PtCa2Si (P21/m) by DFT (PBEsol) => average distance from Ca to its 7 nearest neighbors 3.131 Å